Calculated properties

HSE06 ΔSCF on r2SCAN geometries run on C-type Y2O3, pair made of a Si substitutional on Y and an Al substitutional on Y, charge +1, on the Y site with 6 O at 2.28 Å and the Y site with 6 O at 2.25 to 2.33 Å, atom: O with 1 Si at 1.66 Å and 2 Y at 2.42 to 2.47 Å, 1.7 Å from the defect (remark: such values missed their lab check) finished: O 1s binding energy shift with respect to the pristine bulk = 0.79 eV
HSE06 ΔSCF run on orthorhombic Hf0.5Zr0.5O2(100) on amorphous SiO2, O atom (bonded to 2 Si at 1.59 Å with an angle of 145°; 4.7 Å from the defect's centre; 5.8 Å into the amorphous SiO2 from the other interface) at an O vacancy (charge 0; 3.0 Å into the amorphous SiO2 from the interface) in a stack (remark: atoms' shifts narrowly missed their lab check; one small model of the interface; the alloy is an ordered stand-in; includes this model's interface dipole) finished: oxygen 1s binding-energy shift relative to the mean line inside defect-free orthorhombic Hf0.5Zr0.5O2 = 1.64 eV
r2SCAN ΔSCF on HSE06 geometries run on amorphous Al2O3 film on amorphous InGaZnO4, O atom (bonded to 3 Al at 1.72 to 1.93 Å; 2.9 Å from the defect's centre; 2.9 Å into the amorphous Al2O3 from the interface) at an O vacancy with 2 N in place of 2 O beside it (charge +3; spin moment 1 μB; 0.5 Å into the amorphous Al2O3 from the interface) in a stack (remark: atoms' shifts narrowly missed their lab check; one small model of the interface; the mean of any spin-split line; includes a wider rearrangement of the stack; an unsure alignment; atoms move off their sites) finished: O 1s CLS vs. the same atom with the defect absent = 0.38 eV
r2SCAN ΔSCF on r2SCAN+rVV10 geometries run on clean (-111) face of ZrO2 in the monoclinic phase, O atom (in C12H10Co2O6; bonded to C; one of 4 alike) of reacted dicobalt hexacarbonyl tert-butylacetylene (rearranged), surface coverage 0.75 nm⁻² (remark: not checked against measurements; other products may be lower; less sure, as electrons probably drifted into a level that the hole pulls down) finished: core-level O 1s binding-energy shift (relative to O bonded to C in gaseous CCTBA) = -0.54 eV, final-state (screening) part of the O 1s shift (relative to O bonded to C in gaseous CCTBA) = -1.16 eV
HSE06 ΔSCF on r2SCAN+rVV10 geometries run on hydroxylated (0001) slab of hexagonal La2O3 (OH coverage: 10.0 nm⁻²), surface O atom (bonded to H and 3 La; donating an H bond to O; 0.8 Å below the adsorbate-free surface's top heavy atom) beside reacted HCOOH (split into CHO2 (on La) and H (on O)), surface coverage 0.83 nm⁻² (remark: its lab check passed, but had no case like this; one of several forms of this termination; the surface is metastable, as it has a lower form; the substrate's O line converged slowly; other products may be lower; a little less sure, as it converged slowly) finished: O 1s chemical shift referenced to the substrate's own O 1s line = 1.80 eV
r2SCAN ΔSCF on r2SCAN+rVV10 geometries run on Mo(110) (clean surface), O atom (bonded to C and Hf) of intact adsorbed Hf(OiPr)4, surface coverage 0.65 nm⁻² (remark: not checked against measurements; a charge-transfer final state, so the main line may lie higher) finished: core-level O 1s binding-energy shift (relative to O bonded to C and Hf in gaseous Hf(OiPr)4, after adding the adsorbate-free surface's work function) = -0.39 eV, final-state (screening) part of the O 1s shift (relative to O bonded to C and Hf in gaseous Hf(OiPr)4, after adding the adsorbate-free surface's work function) = -1.83 eV
r2SCAN ΔSCF run on TiN(001)/m-HfO2(010)/TiN(001) stack with 3.7 extra O atoms per nm², O atom (bonded to 1 Ti at 1.87 Å and 2 Hf at 2.07 to 2.27 Å; 2.0 Å from the defect's centre; 2.1 Å into the monoclinic HfO2(010) from the electrode's outer plane) at a Ti vacancy (in the electrode's outer plane) in a stack (remark: atoms' shifts narrowly missed their lab check; one small model of the interface; includes a wider rearrangement of the stack; atoms move off their sites) finished: O 1s CLS vs. the same atom with the defect absent = 0.49 eV
r2SCAN ΔSCF run on indium zinc oxide (amorphous, 2 In per 1 Zn), O atom (neighbours In at 2.09 Å (which has 5 O), In at 2.15 Å (6 O), In at 2.18 Å (5 O), In at 2.31 Å (6 O); 2.48 Å from the defect) at an O vacancy (charge +2; the missing O was bonded to 4 In; nearest metals In at 2.1 Å, In at 2.3 Å, In at 2.5 Å, In at 2.6 Å and In at 3.3 Å) (remark: not checked against measurements; a learned potential made the glass; without the cell's charged background, about 0.2 eV higher per unit of positive charge) finished: ΔBE(O 1s) relative to the O mean in the defect-free film = 0.12 eV
LAK ΔSCF on r2SCAN geometries run on amorphous Ga-Zn oxide (Ga:Zn = 1:1), O atom (neighbours Ga at 1.87 Å (which has 3 O), Zn at 1.91 Å (4 O), Zn at 1.96 Å (4 O); 2.74 Å from the defect) at an O vacancy holding one H (charge -1; as H on metal; the missing O was bonded to 2 Ga and 1 Zn; nearest metals Zn at 1.7 Å, Ga at 1.7 Å, Ga at 2.1 Å, Zn at 3.4 Å and Ga at 3.5 Å) (remark: not checked against measurements; a learned potential made the glass; metals trap two of the electrons; without the cell's charged background, about 0.2 eV higher per unit of positive charge) finished: ΔBE(O 1s) relative to the O mean in the defect-free film = -0.83 eV
HSE06 ΔSCF on r2SCAN geometries run on indium gallium oxide (amorphous, 2 In per 1 Ga), O atom (neighbours Ga at 1.97 Å (which has 6 O), In at 2.06 Å (5 O), In at 2.22 Å (6 O), Ga at 2.30 Å (5 O); 2.05 Å from the defect) at an O vacancy (charge +2; the missing O was bonded to 2 In and 1 Ga; nearest metals In at 2.2 Å, In at 2.2 Å, Ga at 2.9 Å, In at 3.1 Å and Ga at 3.2 Å) (remark: not checked against measurements; a learned potential made the glass; without the cell's charged background, about 0.2 eV higher per unit of positive charge) finished: ΔBE(O 1s) relative to the O mean in the defect-free film = -0.03 eV
HSE06 ΔSCF on r2SCAN geometries run on indium zinc oxide (amorphous, 5 In per 1 Zn), O atom (of a hydroxyl; neighbours In at 2.23 Å (which has 5 O), In at 2.23 Å (5 O), In at 2.27 Å (6 O); H at 0.988 Å; 0.99 Å from the defect) at interstitial H (charge +1; as a hydroxyl; nearest metals In at 2.6 Å, In at 2.8 Å, In at 2.9 Å, In at 2.9 Å and In at 3.1 Å) (remark: a learned potential made the glass; without the cell's charged background, about 0.2 eV higher per unit of positive charge) finished: ΔBE(O 1s) relative to the O mean in the defect-free film = 1.95 eV
r2SCAN ΔSCF run on indium zinc oxide (amorphous, 1 In per 1 Zn), O atom (neighbours Zn at 1.93 Å (which has 4 O), In at 2.16 Å (6 O), In at 2.21 Å (5 O), In at 2.23 Å (5 O); 2.73 Å from the defect) at an O vacancy holding one H (charge +1; as H on metal; the missing O was bonded to 2 In and 2 Zn; nearest metals Zn at 1.9 Å, In at 2.1 Å, Zn at 2.6 Å, In at 3.0 Å and In at 3.6 Å) (remark: not checked against measurements; a learned potential made the glass; without the cell's charged background, about 0.2 eV higher per unit of positive charge) finished: ΔBE(O 1s) relative to the O mean in the defect-free film = 0.38 eV
HSE06 ΔSCF on r2SCAN+rVV10 geometries run on hydroxyl-covered monoclinic HfO2(-111) with OH densities of 2.3 nm⁻² (terminal) and 2.3 nm⁻² (bridging), O atom (bonded to C, and to Hf of the surface; O-C 1.16 Å, O-surface Hf 2.50 Å) of intact adsorbed Co(CO)3(NO), surface coverage 0.76 nm⁻² (remark: not checked against measurements; a bond of the surface opens) finished: ΔBE(O 1s) vs. O bonded to C in Co(CO)3(NO)(g) = -1.61 eV
HSE06 ΔSCF run on Al2O3/GaN(0001) interface, O atom (bonded to 3 Al at 1.75 to 1.82 Å; 2.6 Å from the defect's centre; 3.3 Å into the amorphous Al2O3 from the interface at the N face (000-1) of GaN) at interstitial H (charge -1; 3.2 Å into the amorphous Al2O3 from the interface at the N face (000-1) of GaN) in a stack (remark: atoms' shifts narrowly missed their lab check; one small model of the interface; the glass has partly ordered; includes a wider rearrangement of the stack) finished: O 1s CLS vs. the same atom with the defect absent = -0.64 eV
HSE06 ΔSCF on r2SCAN geometries run on In2O3 in the amorphous phase, hydroxyl's O at interstitial H (charge -1; with two electrons trapped on metals) (remark: a learned potential made the glass; without the cell's charged background, about 0.2 eV higher per unit of positive charge; most sites may ionize in a larger cell; some sites aren't minima in HSE06; most sites include a lasting rearrangement of the glass; most sites are probably less stable than at charge +1) finished: O 1s BE shift vs. the defect-free film's O mean (average of 35 sites) = 1.20 eV, O 1s chemical shift with respect to the average O 1s binding energy in the defect-free film, lowest of 35 sites = 0.44 eV, ΔBE(O 1s) relative to the O mean in the defect-free film (max of 35 sites) = 1.95 eV, avg. ΔBE(O 1s) (4 sites bonded to 2 In, vs. mean O BE of the defect-free film) = 1.17 eV, avg. ΔBE(O 1s) (30 sites bonded to 3 In, vs. mean O BE of the defect-free film) = 1.20 eV
PBEsol ΔSCF on HSE06 geometries run on HfO2/SiO2 on Si(001), O atom (bonded to 1 P at 1.63 Å and 1 Si at 1.65 Å with an angle of 153°; bonded to the added P; at the Si/SiO2 interface at the channel's lower face) at a Si dangling bond (backed by two Si and one O) with P in place of the Si (charge 0; 0.4 Å into the Si from the Si/SiO2 interface at the channel's lower face) in a stack (remark: atoms' shifts narrowly missed their lab check; one small model of the interface) finished: O 1s CLS vs. the average BE in the interior of the defect-free a-SiO2 layer atop the channel = -0.96 eV, ground-state part of the O 1s core-level binding-energy shift vs. the average line in defect-free a-SiO2 on the channel's upper face = 0.25 eV, final-state effect on the O 1s core-level shift relative to the mean O 1s line of pristine amorphous SiO2 on the channel's upper face = -1.21 eV
r2SCAN ΔSCF on r2SCAN+rVV10 geometries run on bare W(110), O atom (in OH; bonded to H, and to 2 W of the surface; donating an H bond to O) of reacted BuPO3H2 (split into C4H10O2P (on W) and OH (on W)), coverage 0.67 per nm² (remark: not checked against measurements; other products may be lower) finished: core-level O 1s binding-energy shift (relative to O bonded to H and P in gaseous BuPO3H2, after adding the adsorbate-free surface's work function) = -3.19 eV, initial-state part of the O 1s shift (relative to O bonded to H and P in gaseous BuPO3H2, after adding the adsorbate-free surface's work function) = 0.68 eV, final-state (screening) part of the O 1s shift (relative to O bonded to H and P in gaseous BuPO3H2, after adding the adsorbate-free surface's work function) = -3.87 eV
LAK ΔSCF on r2SCAN geometries run on amorphous mixed oxide of indium, gallium and zinc in the atomic proportions 2:1:1, O atom (neighbours Zn at 2.05 Å (which has 4 O), In at 2.16 Å (5 O), In at 2.16 Å (5 O), In at 2.38 Å (6 O); 2.57 Å from the defect) at an O vacancy holding one H (charge -1; as H on metal; the missing O was bonded to 1 Ga and 2 Zn; nearest metals Zn at 1.6 Å, Ga at 1.6 Å, Zn at 2.6 Å, Zn at 2.7 Å and Zn at 3.4 Å) (remark: not checked against measurements; a learned potential made the glass; it may ionize in a larger cell; metals trap two of the electrons, and in HSE06 such forms are almost never as stable as charge +1; without the cell's charged background, about 0.2 eV higher per unit of positive charge) finished: ΔBE(O 1s) relative to the O mean in the defect-free film = -0.43 eV
LAK ΔSCF on r2SCAN geometries run on InGaZnO4 in the amorphous phase, O atom (neighbours Ga at 1.84 Å (which has 4 O), Zn at 2.02 Å (4 O), In at 2.11 Å (5 O); 3.22 Å from the defect) at an O vacancy (charge +2; the missing O was bonded to 4 Zn; nearest metals Zn at 2.3 Å, Zn at 2.4 Å, Zn at 2.4 Å, Zn at 3.3 Å and Zn at 3.4 Å) (remark: not checked against measurements; a learned potential made the glass; without the cell's charged background, about 0.2 eV higher per unit of positive charge) finished: ΔBE(O 1s) relative to the O mean in the defect-free film = -0.10 eV
HSE06 ΔSCF run on bilayer model 2 of a-SiO2 on top of a-InGaZnO4, O atom (bonded to 1 C at 1.24 Å and 1 Zn at 1.97 Å with an angle of 144°; bonded to the added C; 4.6 Å into the amorphous InGaZnO4 from the interface) at C on O's site with added F (charge +5; 4.4 Å into the amorphous InGaZnO4 from the interface) in a stack (remark: atoms' shifts narrowly missed their lab check; one small model of the interface; includes a wider rearrangement of the stack; an unsure alignment; atoms move off their sites) finished: O 1s binding energy shift relative to the average inside the defect-free amorphous InGaZnO4 = 2.60 eV
LAK ΔSCF on r2SCAN geometries run on amorphous mixed oxide of indium, gallium and zinc in the atomic proportions 4:1:1, O atom (of a hydroxyl; neighbours Zn at 1.98 Å (which has 4 O), In at 2.17 Å (6 O); H at 0.968 Å; 0.97 Å from the defect) at interstitial H (charge -1; as a hydroxyl; nearest metals Zn at 2.4 Å, In at 2.7 Å, In at 3.1 Å, Ga at 3.1 Å and Ga at 3.2 Å) (remark: a learned potential made the glass; it may ionize in a larger cell; metals trap two of the electrons, and in HSE06 such forms are almost never as stable as charge +1; includes a lasting rearrangement of the glass; without the cell's charged background, about 0.2 eV higher per unit of positive charge) finished: ΔBE(O 1s) relative to the O mean in the defect-free film = 1.07 eV
PBEsol ΔSCF on r2SCAN+rVV10 geometries run on ZnO(0001) (wurtzite, hydroxylated, 5.6 bridging OH/nm²), O atom (in C3H9O3Sn; bonded to C and Sn, and to Zn of the surface) of the adsorbed product of the step O-H* + Sn(OMe)4 → O-Sn(OMe)3* + MeOH, surface coverage 0.92 nm⁻² (remark: not checked against measurements; the slab has an unscreened polarization field; the product may have lower forms) finished: core-level O 1s binding-energy shift (relative to O bonded to C and Sn in gaseous Sn(OMe)4) = -2.53 eV
r2SCAN ΔSCF run on indium gallium oxide (amorphous, 1 In per 5 Ga), O atom (neighbours Ga at 1.80 Å (which has 4 O), Ga at 1.84 Å (3 O); 3.26 Å from the defect) at an O vacancy holding one H (charge -1; as H on metal; the missing O was bonded to 1 In and 2 Ga; nearest metals Ga at 1.8 Å, In at 2.1 Å, Ga at 2.1 Å, Ga at 3.4 Å and Ga at 3.6 Å) (remark: not checked against measurements; a learned potential made the glass; metals trap two of the electrons, and in HSE06 such forms are almost never as stable as charge +1; without the cell's charged background, about 0.2 eV higher per unit of positive charge) finished: ΔBE(O 1s) relative to the O mean in the defect-free film = -1.38 eV
CCSD(T) with a fixed core hole on r2SCAN+rVV10 geometries run on gaseous trifluoroacetic acid (CF3COOH), O atom (bonded to C), gas phase, single molecule finished: ΔBE(O 1s) vs. gas-phase H2O (reference O bonded to 2 H) = -0.29 eV
PBEsol ΔSCF on HSE06 geometries run on amorphous Al2O3 on amorphous InGaZn4O7, O atom (bonded to 1 Ga at 1.89 Å and 3 Zn at 1.91 to 2.08 Å; 2.9 Å from the defect's centre; 3.8 Å into the amorphous InGaZn4O7 from the interface) at an O vacancy (charge 0; 1.0 Å into the amorphous InGaZn4O7 from the interface) in a stack (remark: atoms' shifts narrowly missed their lab check; one small model of the interface; includes a wider rearrangement of the stack; atoms move off their sites) finished: O 1s binding energy shift relative to the average inside the defect-free amorphous InGaZn4O7 = 0.47 eV, initial-state component of the O 1s binding-energy shift, referenced to the average peak position inside the pristine a-InGaZn4O7 = 0.33 eV, screening contribution to the O 1s binding-energy shift with respect to the average inside the a-InGaZn4O7 without the defect = 0.14 eV
r2SCAN ΔSCF on HSE06 geometries run on Al2O3/Al0.25Ga0.75N(0001) interface, O atom (bonded to 3 Al at 1.71 to 1.83 Å; 4.4 Å from the defect's centre; 5.0 Å into the amorphous Al2O3 from the interface at the Ga face (0001) of Al0.25Ga0.75N) at an O vacancy (charge +2; 3.6 Å into the amorphous Al2O3 from the interface at the Ga face (0001) of Al0.25Ga0.75N) in a stack (remark: atoms' shifts narrowly missed their lab check; one small model of the interface; the glass has partly ordered; includes a wider rearrangement of the stack) finished: O 1s binding energy shift relative to the average inside the defect-free amorphous Al2O3 = 0.18 eV
HSE06 ΔSCF run on amorphous Al2O3 film on a β-Ga2O3(-201) substrate, O atom (bonded to 2 Al at 1.85 to 1.93 Å and 2 Ga at 2.09 to 2.23 Å; 2.7 Å from the defect's centre; 1.2 Å into the amorphous Al2O3 from the interface) at interstitial H (charge +1; 0.1 Å into the amorphous Al2O3 from the interface) in a stack (remark: atoms' shifts narrowly missed their lab check; one small model of the interface; the glass has partly ordered; includes this model's interface dipole) finished: O 1s CLS vs. the mean O 1s line in pristine β-Ga2O3 = 0.99 eV
HSE06 ΔSCF run on amorphous ZrO2 film on amorphous Al2O3, O atom (bonded to 4 Zr at 2.18 to 2.44 Å; 4.6 Å from the defect's centre; 5.4 Å into the amorphous ZrO2 from the other interface) at an O vacancy (charge +1; spin moment 1 μB; 5.6 Å into the amorphous ZrO2 from the interface) in a stack (remark: atoms' shifts narrowly missed their lab check; one small model of the interface; the mean of any spin-split line; includes a wider rearrangement of the stack) finished: O 1s CLS vs. the same atom with the defect absent = 0.13 eV
PBEsol ΔSCF on HSE06 geometries run on SiO2 on Si(001) under 1.5% biaxial compression, O atom (bonded to 2 Si at 1.61 to 1.67 Å with an angle of 135°; 3.3 Å from the defect's centre; 0.8 Å into the amorphous SiO2 from the interface) at a Si dangling bond (backed by three Si) (charge -1; 0.5 Å into the Si from the interface) in a stack (remark: atoms' shifts narrowly missed their lab check; one small model of the interface) finished: O 1s CLS vs. the same atom with the defect absent = -0.47 eV, O 1s core-level shift in the initial-state approximation, with respect to the same atom in the absence of the defect = -0.48 eV, contribution of final-state screening to the oxygen 1s XPS shift compared with the same atom without the defect = 0.01 eV
LAK ΔSCF on r2SCAN geometries run on indium zinc oxide (amorphous, 1 In per 5 Zn), O atom (neighbours Zn at 1.96 Å (which has 4 O), Zn at 1.97 Å (4 O), Zn at 2.02 Å (5 O), In at 2.14 Å (6 O)), quenched sample no. 5, free of defects (remark: not checked against measurements; a learned potential made the glass) finished: ΔBE(O 1s) relative to the O mean in the defect-free film = -0.14 eV
r2SCAN ΔSCF on r2SCAN+rVV10 geometries run on bare (0001) surface of α-Al2O3, O atom (bonded to W, and to Al of the surface) of intact adsorbed WOCl4, surface coverage 0.73 nm⁻² (remark: not checked against measurements; partly dissociated, with a bond stretched by over 18%; at best metastable, as a reacted form is lower; a bond of the surface opens; less sure, as electrons probably drifted into a level that the hole pulls down) finished: ΔBE(O 1s) vs. O bonded to W in WOCl4(g) = -1.34 eV, final-state relaxation contribution to the O 1s chemical shift from oxygen bonded to tungsten in the free WOCl4 molecule = -0.98 eV
r2SCAN ΔSCF on r2SCAN+rVV10 geometries run on a-Ta2O5 with OH coverage of 4.7 nm⁻², O atom (in C3H8AlO2; bonded to H and Al) of the adsorbed product of the step O-AlMe(OiPr)* + H2O → O-Al(OH)(OiPr)* + CH4 (earlier: AlMe2(OiPr) monomer binds at O-H and loses Me as CH4), surface coverage 0.79 nm⁻² (remark: not checked against measurements; one small patch, and a learned potential made the glass; the surface is metastable, as it has a lower form; the product may have lower forms) finished: ΔBE(O 1s) vs. gas-phase H2O (reference O bonded to 2 H) = -4.03 eV, O 1s BE shift, initial-state part (reference: O bonded to 2 H in gas-phase H2O) = -1.42 eV, final-state contribution to the O 1s core-level shift relative to O bonded to 2 H in gas-phase H2O = -2.61 eV